Hf2ZnC [P63/mmc], (10-10) surface, 8.4 Å film
functional: DFT (LDA)
theoretical bandgap: 0.00 eV

S<sub>2</sub>SeSn<sub>3</sub>Te<sub>3</sub> [No. 146]
functional: DFT (LDA)
theoretical bandgap: 0.00 eV

Pb<sub>3</sub>SSe<sub>2</sub> (010) surface [No. 15], film 19.2 angstroms in thickness
functional: DFT-r2SCAN
surface energy γ: 0.41 J/m^2

Cr<sub>2</sub>MoW<sub>3</sub> (101) surface [No. 123], film 5.8 angstroms in thickness
functional: MACE-MPA-0 (machine-learned potential)
surface energy γ: 3.37 J/m^2

AgAu<sub>6</sub>In<sub>2</sub> (100) surface [No. 136], film 17.8 angstroms in thickness
functional: PET-OMAD-S (machine-learned potential)
surface energy γ: 1.02 J/m^2

Co<sub>2</sub>NiTa, slab cut parallel to the (0001) plane, ≈12-Å-thick layer with the outermost Co substituted by Ru, indices in the ordered crystal's lattice basis
functional: DFT-PBEsol
D(E) averaged from about 0.2 eV below to about 0.2 eV above E<sub>F</sub>: 1.108 states/eV per atom

BiMg<sub>4</sub>O<sub>12</sub>P<sub>2</sub>Sb [No. 38]
functional: DFT-r2SCAN
remark: doubtful
m<sub>h</sub>* (harmonic average over directions): 2.885 m_e

Br<sub>6</sub>CaPb<sub>2</sub> [No. 12]
functional: GW (G0W0@r²SCAN)
theoretical bandgap: 4.58 eV

Co<sub>3</sub>Cu<sub>3</sub>Ni (010) surface [No. 44], film 3.5 angstroms in thickness
functional: DFT-r2SCAN
D(E) averaged from about 0.2 eV below to about 0.2 eV above E<sub>F</sub>: 0.593 states/eV per atom
spin polarization near the Fermi level: -47.19 %
maximum spin magnetic moment on a single atom: 2.062 μ_B

CrCu7 [Fm-3m], neutral Cu-on-Cr antisite, 32-atom cell, Cu-rich
functional: DFT-PBEsol
ΔE<sub>f</sub>: -0.05 eV

Ba<sub>2</sub>IrO<sub>4</sub> [No. 139], Br<sub>O</sub> center (next to 1 Ir), 1 of 20 replaced
functional: DFT (LDA)
remark: doubtful: it includes the strain energy of another functional's geometry
energy of substitution: 2.47 eV

Bi<sub>2</sub>Rh<sub>3</sub>S<sub>2</sub> [No. 199], Br<sub>S</sub> center, 1 of 8 replaced
functional: DFT-r2SCAN
lattice parameter a: 8.310 Å
mean dopant-site bond length (CN = 3): 2.565 Å
relative change in mean atomic volume: 1.746 %

BrCsFI [No. 139]
functional: DFT-r2SCAN
theoretical bandgap: 1.85 eV

BeO [P63/m], (0001) surface, 8.3 Å film
functional: Tersoff (force field)
surface energy γ: 0.62 J/m^2

HfNb7C6Si2 [P3m1], P substituting for C (site 2 of 6), 4.17% P
functional: DFT-r2SCAN
D(E) averaged from about 0.4 eV below to about 0.4 eV above E<sub>F</sub>: 0.388 states/eV per atom

AgSe<sub>3</sub>Sn<sub>2</sub>Te [No. 166], Sn<sub>Te</sub><sup>×</sup> center, vs. pure elements, 28 atoms/cell
functional: SCAN+rVV10
remark: doubtful: it includes the strain energy of another functional's geometry
ΔE<sub>f</sub>: 0.57 eV